Simulation summary

amorphous In-Ga oxide (In:Ga = 1:1), In atom (neighbours O at 2.12, 2.13, 2.15, 2.29, 2.29 and 2.31 Å; nearest metal Ga at 2.96 Å), defect-free, quenched sample 8; HSE06 ΔSCF on r2SCAN geometries (remark: not checked against measurements; a learned potential made the glass); core-level In 3d binding-energy shift (relative to its element's mean in the defect-free film) 0.11 eV
amorphous indium gallium zinc oxide with an atomic ratio of In:Ga:Zn = 5:1:6, In atom (with a share of the trapped electrons; neighbours O at 2.14, 2.27, 2.34 and 2.42 Å; nearest metal Zn at 2.84 Å; 1.57 Å from the defect) at an O vacancy with one H 2.5 Å away (charge -1; as H on metal; the missing O was bonded to 2 In and 2 Zn; the metals nearest to the vacant site are In at 1.6 Å, In at 1.9 Å, In at 2.5 Å, Zn at 2.5 Å and Zn at 2.8 Å); r2SCAN ΔSCF (remark: not checked against measurements; a learned potential made the glass; it may ionize in a larger cell; metals trap two of the electrons, and in HSE06 such forms are almost never as stable as charge +1; includes a lasting rearrangement of the glass; without the cell's charged background, about 0.2 eV higher per unit of positive charge); core-level In 3d binding-energy shift (relative to its element's mean in the defect-free film) -0.05 eV
non-crystalline In-Ga oxide of metal composition In:Ga = 1:2, In atom (neighbours O at 2.03, 2.11, 2.13, 2.18 and 2.19 Å; nearest metal Ga at 3.18 Å; 2.44 Å from the defect) at an O vacancy (charge +2; the missing O was bonded to 2 In and 2 Ga; nearest metals Ga at 2.3 Å, In at 2.4 Å, Ga at 2.4 Å, In at 2.4 Å and Ga at 3.3 Å); r2SCAN ΔSCF (remark: not checked against measurements; a learned potential made the glass; without the cell's charged background, about 0.2 eV higher per unit of positive charge); core-level In 3d binding-energy shift (relative to its element's mean in the defect-free film) 0.10 eV
amorphous indium gallium zinc oxide with an atomic ratio of In:Ga:Zn = 2:3:1, In atom (neighbours O at 2.02, 2.04, 2.07, 2.18 and 2.40 Å; nearest metal Ga at 2.90 Å; 2.54 Å from the defect) at an O vacancy (charge +2; the missing O was bonded to 1 In and 2 Ga; nearest metals Ga at 2.4 Å, In at 2.5 Å, Ga at 3.4 Å, In at 3.4 Å and Ga at 3.4 Å); LAK ΔSCF on r2SCAN geometries (remark: not checked against measurements; a learned potential made the glass; includes a lasting rearrangement of the glass; without the cell's charged background, about 0.2 eV higher per unit of positive charge); core-level In 3d binding-energy shift (relative to its element's mean in the defect-free film) 0.32 eV
non-crystalline In-Zn oxide of metal composition In:Zn = 2:1, In atom (neighbours O at 2.05, 2.09, 2.18, 2.29 and 2.34 Å; nearest metal In at 3.20 Å; 2.47 Å from the defect) at an O vacancy (charge +2; the missing O was bonded to 4 In and 1 Zn; nearest metals In at 2.3 Å, In at 2.3 Å, Zn at 2.4 Å, In at 2.4 Å and In at 2.5 Å); LAK ΔSCF on r2SCAN geometries (remark: not checked against measurements; a learned potential made the glass; without the cell's charged background, about 0.2 eV higher per unit of positive charge); core-level In 3d binding-energy shift (relative to its element's mean in the defect-free film) 0.76 eV
non-crystalline In-Ga oxide of metal composition In:Ga = 2:1, In atom (with a share of the trapped electrons; neighbours O at 2.12, 2.20 and 2.26 Å; nearest metal Ga at 2.88 Å; 1.81 Å from the defect) at an O vacancy (charge 0; the missing O was bonded to 2 In and 2 Ga; nearest metals In at 1.8 Å, Ga at 1.8 Å, In at 2.1 Å, Ga at 2.3 Å and Ga at 3.7 Å); LAK ΔSCF on r2SCAN geometries (remark: not checked against measurements; a learned potential made the glass); core-level In 3d binding-energy shift (relative to its element's mean in the defect-free film) -0.58 eV
amorphous In-Ga-Zn oxide (In:Ga:Zn = 3:1:2), In atom (with a share of the trapped electrons; neighbours O at 2.16, 2.23, 2.27, 2.28 and 2.36 Å; nearest metal In at 3.05 Å; 1.74 Å from the defect) at an O vacancy with one H 2.0 Å away (charge -1; as H on metal; the missing O was bonded to 3 In; the metals nearest to the vacant site are In at 1.7 Å, In at 1.7 Å, In at 2.2 Å, Ga at 3.6 Å and Ga at 3.6 Å); LAK ΔSCF on r2SCAN geometries (remark: not checked against measurements; a learned potential made the glass; metals trap two of the electrons, and in HSE06 such forms are almost never as stable as charge +1; without the cell's charged background, about 0.2 eV higher per unit of positive charge); core-level In 3d binding-energy shift (relative to its element's mean in the defect-free film) -0.09 eV
amorphous In-Ga oxide (In:Ga = 3:1), In atom (with a share of the trapped electrons; neighbours O at 2.09, 2.15 and 2.32 Å; nearest metal In at 2.85 Å; 3.81 Å from the defect) at interstitial H (charge -1; as a hydroxyl; nearest metals In at 2.5 Å, In at 2.5 Å, In at 2.6 Å, In at 2.8 Å and In at 3.2 Å); r2SCAN ΔSCF (remark: not checked against measurements; a learned potential made the glass; metals trap two of the electrons, and in HSE06 such forms are almost never as stable as charge +1; includes a lasting rearrangement of the glass; without the cell's charged background, about 0.2 eV higher per unit of positive charge); core-level In 3d binding-energy shift (relative to its element's mean in the defect-free film) -0.13 eV
amorphous InGaZnO4, nearest metal to an H on metal at interstitial H (charge -1); HSE06 ΔSCF on r2SCAN geometries (remark: not checked against measurements; a learned potential made the glass; without the cell's charged background, about 0.2 eV higher per unit of positive charge; some sites include a lasting rearrangement of the glass; most sites probably have a lower form); core-level In 3d binding-energy shift (relative to its element's mean in the defect-free film, mean over 17 sites where that is In) -0.06 eV; core-level In 3d binding-energy shift (relative to its element's mean in the defect-free film, lowest of 17 sites where that is In) -0.53 eV; core-level In 3d binding-energy shift (relative to its element's mean in the defect-free film, highest of 17 sites where that is In) 0.24 eV; core-level In 3d binding-energy shift (relative to its element's mean in the defect-free film, mean over the 9 sites where it's bonded to 4 O and 1 H) 0.02 eV; core-level Zn 2p binding-energy shift (relative to its element's mean in the defect-free film, mean over 31 sites where that is Zn) -0.06 eV
amorphous indium gallium zinc oxide with an atomic ratio of In:Ga:Zn = 4:1:1, In atom (with a share of the trapped electrons; neighbours O at 2.13, 2.19, 2.21 and 2.24 Å; nearest metal In at 2.87 Å; 4.19 Å from the defect) at interstitial H (charge -1; as a hydroxyl; nearest metals In at 2.5 Å, In at 2.5 Å, Zn at 2.5 Å, In at 2.8 Å and In at 3.0 Å); LAK ΔSCF on r2SCAN geometries (remark: not checked against measurements; a learned potential made the glass; metals trap two of the electrons, and in HSE06 such forms are almost never as stable as charge +1; includes a lasting rearrangement of the glass; without the cell's charged background, about 0.2 eV higher per unit of positive charge); core-level In 3d binding-energy shift (relative to its element's mean in the defect-free film) -0.07 eV
amorphous Al2O3 on amorphous InGaZnO4, In atom (bonded to 5 O at 2.08 to 2.44 Å; 2.4 Å from the defect's centre; 6.0 Å into the amorphous InGaZnO4 from the other interface) at an O vacancy with added F (charge +1; 6.0 Å into the amorphous InGaZnO4 from the interface) in a stack; r2SCAN ΔSCF on HSE06 geometries (remark: atoms' shifts narrowly missed their lab check; one small model of the interface; includes a wider rearrangement of the stack); core-level In 3d binding-energy shift (relative to the mean line inside the amorphous InGaZnO4 without the defect) 0.30 eV
amorphous indium gallium zinc oxide with an atomic ratio of In:Ga:Zn = 1:3:2, In atom (neighbours O at 2.07, 2.14, 2.14 and 2.21 Å; H at 1.84 Å; nearest metal Ga at 2.98 Å; 1.84 Å from the defect) at interstitial H (charge -1; as H on metal; nearest metals In at 1.8 Å, In at 2.3 Å, Ga at 2.4 Å, Ga at 2.7 Å and Ga at 3.1 Å); LAK ΔSCF on r2SCAN geometries (remark: not checked against measurements; a learned potential made the glass; usually not the lowest form at this charge; includes a lasting rearrangement of the glass; without the cell's charged background, about 0.2 eV higher per unit of positive charge); core-level In 3d binding-energy shift (relative to its element's mean in the defect-free film) -0.16 eV
amorphous indium gallium zinc oxide with an atomic ratio of In:Ga:Zn = 1:2:1, In atom (with a share of the trapped electrons; neighbours O at 2.10, 2.19, 2.25 and 2.30 Å; nearest metal Ga at 2.67 Å; 1.52 Å from the defect) at an O vacancy with one H 3.5 Å away (charge -1; as H on metal; the missing O was bonded to 1 In and 2 Ga; the metals nearest to the vacant site are In at 1.5 Å, Ga at 1.7 Å, In at 2.6 Å, Ga at 2.9 Å and Ga at 3.2 Å); r2SCAN ΔSCF (remark: not checked against measurements; a learned potential made the glass; metals trap two of the electrons, and in HSE06 such forms are almost never as stable as charge +1; without the cell's charged background, about 0.2 eV higher per unit of positive charge); core-level In 3d binding-energy shift (relative to its element's mean in the defect-free film) -0.82 eV
amorphous indium gallium zinc oxide with an atomic ratio of In:Ga:Zn = 3:1:1, In atom (neighbours O at 2.01, 2.14, 2.15 and 2.28 Å; H at 1.75 Å; nearest metal Ga at 2.97 Å; 1.75 Å from the defect) at an O vacancy with one H 2.7 Å away (charge -1; as H on metal; the missing O was bonded to 4 In; the metals nearest to the vacant site are In at 1.9 Å, In at 2.3 Å, In at 2.6 Å, In at 2.7 Å and In at 2.8 Å); LAK ΔSCF on r2SCAN geometries (remark: not checked against measurements; a learned potential made the glass; it may ionize in a larger cell; metals trap two of the electrons, and in HSE06 such forms are almost never as stable as charge +1; without the cell's charged background, about 0.2 eV higher per unit of positive charge); core-level In 3d binding-energy shift (relative to its element's mean in the defect-free film) -0.33 eV
non-crystalline In-Zn oxide of metal composition In:Zn = 5:1, In atom (with a share of the trapped electrons; neighbours O at 2.13, 2.25, 2.26 and 2.40 Å; nearest metal In at 2.89 Å; 1.94 Å from the defect) at an O vacancy with one H 3.7 Å away (charge -1; as H on metal; the missing O was bonded to 3 In; the metals nearest to the vacant site are In at 1.9 Å, In at 2.0 Å, In at 2.4 Å, In at 2.7 Å and Zn at 4.0 Å); HSE06 ΔSCF on r2SCAN geometries (remark: not checked against measurements; a learned potential made the glass; the structure isn't a minimum in HSE06; it may ionize in a larger cell; metals trap two of the electrons, and in HSE06 such forms are almost never as stable as charge +1; without the cell's charged background, about 0.2 eV higher per unit of positive charge); core-level In 3d binding-energy shift (relative to its element's mean in the defect-free film) -0.47 eV
HfO₂ on In₂O₃ (both amorphous), In atom (bonded to 5 O at 2.06 to 2.19 Å; 3.3 Å from the defect's centre; 1.3 Å into the amorphous In2O3 from the interface) at an O vacancy with 2 La in place of 2 Hf beside it (charge 0; 1.6 Å into the amorphous HfO2 from the interface) in a stack; PBEsol ΔSCF on HSE06 geometries (remark: atoms' shifts narrowly missed their lab check; one small model of the interface; includes a wider rearrangement of the stack); core-level In 3d binding-energy shift (relative to the same atom without the defect) 0.26 eV; initial-state part of the In 3d shift (relative to the same atom without the defect) 0.29 eV; final-state (screening) part of the In 3d shift (relative to the same atom without the defect) -0.03 eV
Al₂O₃ on InGaZn₄O₇ (both amorphous), In atom (bonded to 6 O at 2.12 to 2.47 Å; bonded to the added O; 0.5 Å into the amorphous InGaZn4O7 from the interface) at interstitial O (charge -2; 0.3 Å into the amorphous Al2O3 from the interface) in a stack; PBEsol ΔSCF on HSE06 geometries (remark: atoms' shifts narrowly missed their lab check; one small model of the interface; includes a wider rearrangement of the stack; atoms move off their sites); core-level In 3d binding-energy shift (relative to the same atom without the defect) -0.23 eV; initial-state part of the In 3d shift (relative to the same atom without the defect) -0.26 eV; final-state (screening) part of the In 3d shift (relative to the same atom without the defect) 0.03 eV
amorphous In-Zn oxide (In:Zn = 1:5), In atom (with a share of the trapped electrons; neighbours O at 2.06, 2.15 and 2.33 Å; nearest metal Zn at 2.61 Å; 5.18 Å from the defect) at interstitial H (charge -1; as a hydroxyl; nearest metals Zn at 2.3 Å, Zn at 2.3 Å, Zn at 2.5 Å, Zn at 2.5 Å and In at 2.6 Å); LAK ΔSCF on r2SCAN geometries (remark: not checked against measurements; a learned potential made the glass; it may ionize in a larger cell; metals trap two of the electrons, and in HSE06 such forms are almost never as stable as charge +1; without the cell's charged background, about 0.2 eV higher per unit of positive charge); core-level In 3d binding-energy shift (relative to its element's mean in the defect-free film) -0.63 eV
amorphous In-Ga-Zn oxide (In:Ga:Zn = 5:1:3), In atom (with a share of the trapped electrons; neighbours O at 2.12, 2.18, 2.30 and 2.52 Å; nearest metal Zn at 3.11 Å; 3.77 Å from the defect) at interstitial H (charge -1; as a hydroxyl; nearest metals Zn at 2.5 Å, Zn at 2.8 Å, In at 2.8 Å, In at 2.8 Å and Zn at 2.8 Å); HSE06 ΔSCF on r2SCAN geometries (remark: not checked against measurements; a learned potential made the glass; it may ionize in a larger cell; metals trap two of the electrons, and in HSE06 such forms are almost never as stable as charge +1; includes a lasting rearrangement of the glass; without the cell's charged background, about 0.2 eV higher per unit of positive charge); core-level In 3d binding-energy shift (relative to its element's mean in the defect-free film) -1.10 eV
HfO₂ on InGaZnO₄ (both amorphous), In atom (bonded to 5 O at 2.03 to 2.15 Å; 2.8 Å from the defect's centre; 4.7 Å into the amorphous InGaZnO4 from the interface) at interstitial H (charge +1; 5.8 Å into the amorphous InGaZnO4 from the interface) in a stack; HSE06 ΔSCF (remark: atoms' shifts narrowly missed their lab check; one small model of the interface); core-level In 3d binding-energy shift (relative to the same atom without the defect) 0.69 eV
beta-Ga2O3 (space group C2/m), In on Ga's site next to Zn on Ga's site, charge -1, on the Ga site with 6 O at 1.94 to 2.07 Å, atom: In with 6 O at 2.09 to 2.21 Å, part of the defect; HSE06 ΔSCF on r2SCAN geometries (remark: such values missed their lab check, which had only other elements); core-level In 3d binding-energy shift (relative to In on Ga's site at charge 0) -0.46 eV
amorphous In-Ga-Zn oxide (In:Ga:Zn = 2:1:1), In atom (neighbours O at 2.13, 2.19, 2.20, 2.23 and 2.25 Å; H at 1.79 Å; nearest metal In at 2.93 Å; 1.79 Å from the defect) at an O vacancy holding two H (charge 0; as two H on metals; the missing O was bonded to 1 In, 2 Ga and 1 Zn; nearest metals Ga at 1.7 Å, Zn at 1.8 Å, In at 2.2 Å, Ga at 3.1 Å and In at 3.7 Å); r2SCAN ΔSCF (remark: not checked against measurements; a learned potential made the glass); core-level In 3d binding-energy shift (relative to its element's mean in the defect-free film) -0.14 eV
non-crystalline In-Zn oxide of metal composition In:Zn = 1:3, In atom (with a share of the trapped electrons; neighbours O at 2.19, 2.24, 2.24 and 2.34 Å; nearest metal Zn at 2.78 Å; 2.46 Å from the defect) at interstitial H (charge -1; as a hydroxyl; nearest metals In at 2.5 Å, Zn at 2.5 Å, Zn at 2.6 Å, Zn at 2.6 Å and Zn at 2.7 Å); r2SCAN ΔSCF (remark: not checked against measurements; a learned potential made the glass; it may ionize in a larger cell; metals trap two of the electrons, and in HSE06 such forms are almost never as stable as charge +1; includes a lasting rearrangement of the glass; without the cell's charged background, about 0.2 eV higher per unit of positive charge); core-level In 3d binding-energy shift (relative to its element's mean in the defect-free film) -0.87 eV
amorphous In-Ga-Zn oxide (In:Ga:Zn = 1:4:1), metal with a share of the trapped electrons at an O vacancy (charge 0); r2SCAN ΔSCF (remark: not checked against measurements; a learned potential made the glass; some sites may ionize in a larger cell; some sites include a lasting rearrangement of the glass); core-level In 3d binding-energy shift (relative to its element's mean in the defect-free film, mean over 10 sites where that is In) -0.29 eV; core-level In 3d binding-energy shift (relative to its element's mean in the defect-free film, lowest of 10 sites where that is In) -1.21 eV; core-level In 3d binding-energy shift (relative to its element's mean in the defect-free film, highest of 10 sites where that is In) 0.13 eV; scatter (1σ) of the core-level In 3d binding-energy shift (over 10 sites where that is In) 0.40 eV
CuAu-I ordered GaInAs₂ (space group P4̄m2), silver replacing gallium, In and Ga in alternate (001) planes (the real alloy is mostly random), charge -2, atom: In with 4 As at 2.58 to 2.64 Å, 4.2 Å from the defect; r2SCAN ΔSCF (remark: such values missed their lab check, which had only other elements; one k-point can split like atoms by about 0.3 eV); core-level In 3d binding-energy shift (relative to the perfect crystal) -0.51 eV; initial-state part of the In 3d shift (relative to the perfect crystal) -0.50 eV; final-state (screening) part of the In 3d shift (relative to the perfect crystal) -0.01 eV
amorphous In-Ga oxide (In:Ga = 1:5), In atom (with a share of the trapped electrons; neighbours O at 2.11, 2.19, 2.24 and 2.30 Å; nearest metal Ga at 2.62 Å; 3.51 Å from the defect) at an O vacancy holding one H (charge -1; as H on metal; the missing O was bonded to 3 Ga; nearest metals Ga at 1.9 Å, Ga at 2.1 Å, Ga at 2.2 Å, Ga at 3.2 Å and Ga at 3.3 Å); r2SCAN ΔSCF (remark: not checked against measurements; a learned potential made the glass; metals trap two of the electrons, and in HSE06 such forms are almost never as stable as charge +1; without the cell's charged background, about 0.2 eV higher per unit of positive charge); core-level In 3d binding-energy shift (relative to its element's mean in the defect-free film) -0.79 eV
non-crystalline In-Zn oxide of metal composition In:Zn = 1:2, random atom, defects: none; r2SCAN ΔSCF (remark: not checked against measurements; a learned potential made the glass); core-level In 3d binding-energy shift (relative to its element's mean in the defect-free film, mean over 14 sites) 0.02 eV; core-level In 3d binding-energy shift (relative to its element's mean in the defect-free film, lowest of 14 sites) -0.48 eV; core-level In 3d binding-energy shift (relative to its element's mean in the defect-free film, highest of 14 sites) 0.54 eV; scatter (1σ) of the core-level In 3d binding-energy shift (over 14 sites) 0.27 eV; core-level In 3d binding-energy shift (relative to its element's mean in the defect-free film, mean over the 9 sites where it's bonded to 5 O) 0.13 eV; core-level In 3d binding-energy shift (relative to its element's mean in the defect-free film, mean over the 5 sites where it's bonded to 6 O) -0.18 eV
amorphous In-Ga-Zn oxide (In:Ga:Zn = 3:2:1), In atom (with a share of the trapped electrons; neighbours O at 2.11, 2.18 and 2.21 Å; nearest metal In at 2.88 Å; 1.95 Å from the defect) at an O vacancy holding one H (charge -1; as H on metal; the missing O was bonded to 3 In; nearest metals In at 1.9 Å, In at 2.0 Å, In at 2.4 Å, In at 3.0 Å and Ga at 3.5 Å); LAK ΔSCF on r2SCAN geometries (remark: not checked against measurements; a learned potential made the glass; metals trap two of the electrons, and in HSE06 such forms are almost never as stable as charge +1; without the cell's charged background, about 0.2 eV higher per unit of positive charge); core-level In 3d binding-energy shift (relative to its element's mean in the defect-free film) -0.18 eV
non-crystalline In-Zn oxide of metal composition In:Zn = 1:1, In atom (neighbours O at 2.11, 2.15, 2.26 and 2.28 Å; H at 1.76 Å; nearest metal Zn at 3.00 Å; 1.76 Å from the defect) at an O vacancy with one H 4.2 Å away (charge +1; as H on metal; the missing O was bonded to 3 In and 1 Zn; the metals nearest to the vacant site are In at 2.0 Å, In at 2.3 Å, In at 2.5 Å, Zn at 2.6 Å and Zn at 2.6 Å); r2SCAN ΔSCF (remark: not checked against measurements; a learned potential made the glass; without the cell's charged background, about 0.2 eV higher per unit of positive charge); core-level In 3d binding-energy shift (relative to its element's mean in the defect-free film) 0.02 eV
amorphous indium gallium zinc oxide with an atomic ratio of In:Ga:Zn = 10:1:1, In atom (neighbours O at 2.16, 2.19, 2.19 and 2.20 Å; H at 1.82 Å; nearest metal Ga at 3.37 Å; 1.82 Å from the defect) at interstitial H (charge -1; as H on metal; nearest metals In at 1.8 Å, Zn at 2.2 Å, In at 2.8 Å, In at 3.2 Å and In at 3.2 Å); r2SCAN ΔSCF (remark: not checked against measurements; a learned potential made the glass; usually not the lowest form at this charge; includes a lasting rearrangement of the glass; without the cell's charged background, about 0.2 eV higher per unit of positive charge); core-level In 3d binding-energy shift (relative to its element's mean in the defect-free film) 0.08 eV
amorphous Al2O3 on amorphous In3GaZn2O8, In atom (bonded to 5 O at 2.06 to 2.31 Å and 1 F at 2.27 Å; bonded to the added F; 6.6 Å into the amorphous In3GaZn2O8 from the other interface) at an O vacancy with added 2 F (charge 0; 6.6 Å into the amorphous In3GaZn2O8 from the interface) in a stack; PBEsol ΔSCF on HSE06 geometries (remark: atoms' shifts narrowly missed their lab check; one small model of the interface; includes a wider rearrangement of the stack); core-level In 3d binding-energy shift (relative to the mean line inside the amorphous In3GaZn2O8 without the defect) 0.05 eV; initial-state part of the In 3d shift (relative to the mean line inside the amorphous In3GaZn2O8 without the defect) -0.01 eV; final-state (screening) part of the In 3d shift (relative to the mean line inside the amorphous In3GaZn2O8 without the defect) 0.06 eV
HfO₂ on InGaZn₄O₇ (both amorphous), In atom (bonded to 4 O at 2.15 to 2.28 Å; 1.9 Å from the defect's centre; 4.1 Å into the amorphous InGaZn4O7 from the interface) at an O vacancy (charge 0; 5.5 Å into the amorphous InGaZn4O7 from the interface) in a stack; r2SCAN ΔSCF on HSE06 geometries (remark: atoms' shifts narrowly missed their lab check; one small model of the interface); core-level In 3d binding-energy shift (relative to the same atom without the defect) -0.11 eV